* dissociative ionization of gaseous ZrF₄(OH₂) to ZrF₄⁺ + H₂O + 2e⁻ by electron impact: B2GP-PLYP-D3(BJ)//ωB97X-D3(BJ) (remark: not checked against measurements) thermochemical reaction threshold ΔE(0 K) 14.75 eV
* process PF₃(g) + e⁻ → PF₂(g) + F⁺(g) + 2e⁻: B2GP-PLYP-D3(BJ)//ωB97X-D3(BJ) (remark: not checked against measurements) thermochemical reaction threshold ΔE(0 K) 22.89 eV
* gas-phase dissociative electron attachment e⁻ + SnMe2(OMe) → SnMe2 + OCH3⁻: PBE0-D3(BJ)//ωB97X-D3(BJ) (remark: not checked against measurements) thermochemical reaction threshold ΔE(0 K) 0.79 eV
* the gas-phase dissociative ionization e⁻ + MnO2F → MnO2 + F⁺ + 2 e⁻: PBE0-D3(BJ)//ωB97X-D3(BJ) (remark: not checked against measurements; a ground state's spin is unsure) thermochemical reaction threshold ΔE(0 K) 21.63 eV
* the gas-phase dissociative electron attachment e⁻ + Se(CF3)Cl → Se(CF3) + Cl⁻: PBE0-D3(BJ)//ωB97X-D3(BJ) (remark: not checked against measurements) thermochemical reaction threshold ΔE(0 K) -0.89 eV
* gas-phase dissociative electron attachment e⁻ + GeH2(NMe3) → GeH(NMe3) + H⁻: ωB97M-V//ωB97X-D3(BJ) (remark: not checked against measurements) thermochemical reaction threshold ΔE(0 K) 2.26 eV
* process BiOCl(g) + e⁻ → BiCl(g) + O⁺(g) + 2e⁻: PBE0-D3(BJ)//ωB97X-D3(BJ) (remark: not checked against measurements) thermochemical reaction threshold ΔE(0 K) 17.07 eV
* the gas-phase dissociative ionization e⁻ + ZrF4(OMe2) → ZrF4 + Me2O⁺ + 2 e⁻: B2GP-PLYP-D3(BJ)//ωB97X-D3(BJ) (remark: not checked against measurements) thermochemical reaction threshold ΔE(0 K) 10.75 eV
* the gas-phase dissociative ionization e⁻ + AsH(OH) → As(OH) + H⁺ + 2 e⁻: CCSD(T)//ωB97X-D3(BJ) (remark: not checked against measurements) thermochemical reaction threshold ΔE(0 K) 16.40 eV
* gas-phase dissociative electron attachment e⁻ + RhCp(C2Me2) → RhCp⁻ + MeC≡CMe, C2Me2: 2-butyne: PBE0-D3(BJ)//ωB97X-D3(BJ) (remark: not checked against measurements) thermochemical reaction threshold ΔE(0 K) 1.96 eV
* dissociative ionization of gaseous GeH(NH₂)₂ to GeH(NH₂)⁺ + NH₂ + 2e⁻ by electron impact: CCSD(T)//ωB97X-D3(BJ) (remark: not checked against measurements) thermochemical reaction threshold ΔE(0 K) 10.58 eV
* electron-impact cracking of GaCl₂(OSiH₃) gas to GaCl(OSiH₃)⁺ + Cl + 2e⁻: r²SCAN-D4//ωB97X-D3(BJ) (remark: not checked against measurements) thermochemical reaction threshold ΔE(0 K) 12.10 eV
* GeH₂⁻ + SiH₃⁺ ion-pair channel of gas-phase GeH₂(SiH₃) under electron impact: PBE0-D3(BJ)//ωB97X-D3(BJ) (remark: not checked against measurements) thermochemical reaction threshold ΔE(0 K) 9.22 eV
* gas-phase dissociative ionization e⁻ + THF → C4H7O⁺ (SMILES [CH]1CCCO1) + H + 2 e⁻, parent molecule: tetrahydrofuran: PBE0-D3(BJ)//ωB97X-D3(BJ) thermochemical reaction threshold ΔE(0 K) 10.03 eV
* ion-pair production in the gas phase (e + AlH(NH₂)₂ → AlH(NH₂)⁺ + NH₂⁻ + e): B2GP-PLYP-D3(BJ)//ωB97X-D3(BJ) (remark: not checked against measurements) thermochemical reaction threshold ΔE(0 K) 10.74 eV
* gas-phase dissociative electron attachment e⁻ + BMe → B⁻ + CH3: CCSD(T)//ωB97X-D3(BJ) (remark: not checked against measurements) thermochemical reaction threshold ΔE(0 K) 3.63 eV
* gas-phase dissociative ionization e⁻ + ZrCl2(OtBu) → ZrCl(OtBu) + Cl⁺ + 2 e⁻: ωB97M-V//ωB97X-D3(BJ) (remark: not checked against measurements; a ground state's spin is unsure) thermochemical reaction threshold ΔE(0 K) 18.42 eV
* the gas-phase ion-pair formation e⁻ + MoO2(OiPr) → MoO(OiPr)⁺ + O⁻ + e⁻: ωB97M-V//ωB97X-D3(BJ) (remark: not checked against measurements) thermochemical reaction threshold ΔE(0 K) 12.19 eV
* dissociative ionization of gaseous Ir(CO)₄ to Ir(CO)₃⁺ + CO + 2e⁻ by electron impact: ωB97M-V//ωB97X-D3(BJ) (remark: not checked against measurements; far from the other functionals) thermochemical reaction threshold ΔE(0 K) 8.86 eV
* gas-phase dissociative ionization e⁻ + GaMe(OMe)2 → GaMe(OMe) + OCH3⁺ (rearranged) + 2 e⁻: ωB97M-V//ωB97X-D3(BJ) (remark: not checked against measurements) thermochemical reaction threshold ΔE(0 K) 10.98 eV
* electron-attachment-induced SiH₃ loss from gas-phase Y(SiH₃)₃ giving Y(SiH₃)₂⁻: ωB97M-V//ωB97X-D3(BJ) (remark: not checked against measurements) thermochemical reaction threshold ΔE(0 K) 0.96 eV
* the gas-phase dissociative electron attachment e⁻ + TiCl(OH)2 → TiCl(OH)⁻ + OH: ωB97M-V//ωB97X-D3(BJ) (remark: not checked against measurements) thermochemical reaction threshold ΔE(0 K) 4.07 eV
* gas-phase ion-pair dissociation e⁻ + MoCl₂(NH₂) → MoCl(NH₂)⁺ + Cl⁻ + e⁻: ωB97M-V//ωB97X-D3(BJ) (remark: not checked against measurements) thermochemical reaction threshold ΔE(0 K) 8.30 eV
* gas-phase dissociative electron attachment e⁻ + SiPh(OMe) → SiPh + OCH3⁻: r²SCAN-D4//ωB97X-D3(BJ) (remark: not checked against measurements) thermochemical reaction threshold ΔE(0 K) 3.03 eV
* appearance of Fe⁺ from gas-phase FeI under electron impact (co-products: I + 2 e⁻): CCSD(T)//ωB97X-D3(BJ) (remark: not checked against measurements; includes a large, rough spin-orbit shift; a ground state's spin is unsure) thermochemical reaction threshold ΔE(0 K) 9.97 eV
* gas-phase ion-pair formation e⁻ + SiH(NMe2) → SiH⁺ + NMe2⁻ + e⁻: r²SCAN-D4//ωB97X-D3(BJ) (remark: not checked against measurements) thermochemical reaction threshold ΔE(0 K) 11.66 eV
* the gas-phase dissociative ionization e⁻ + MgF(NH2) → Mg(NH2) + F⁺ + 2 e⁻: r²SCAN-D4//ωB97X-D3(BJ) (remark: not checked against measurements) thermochemical reaction threshold ΔE(0 K) 23.48 eV
* the gas-phase dissociative electron attachment e⁻ + GaMe2(SMe) → GaMe2 + SMe⁻: r²SCAN-D4//ωB97X-D3(BJ) (remark: not checked against measurements) thermochemical reaction threshold ΔE(0 K) 1.78 eV
* reaction BCl₂(O₂CH)(g) + e⁻ → BCl(O₂CH)(g) + Cl⁻(g): PBE0-D3(BJ)//ωB97X-D3(BJ) (remark: not checked against measurements) thermochemical reaction threshold ΔE(0 K) 0.75 eV
* dissociative ionization of gaseous BH₂(NH₂) to BH₂⁺ + NH₂ + 2e⁻ by electron impact: ωB97M-V//ωB97X-D3(BJ) (remark: not checked against measurements) thermochemical reaction threshold ΔE(0 K) 14.27 eV
* the gas-phase dissociative electron attachment e⁻ + Hf(SiH3)Cl3 → Hf(SiH3)Cl2 + Cl⁻: PBE0-D3(BJ)//ωB97X-D3(BJ) (remark: not checked against measurements) thermochemical reaction threshold ΔE(0 K) 1.87 eV
* electron-impact cracking of TaH₂Cl₂ gas to TaH₂Cl⁺ + Cl + 2e⁻: r²SCAN-D4//ωB97X-D3(BJ) (remark: not checked against measurements) thermochemical reaction threshold ΔE(0 K) 12.82 eV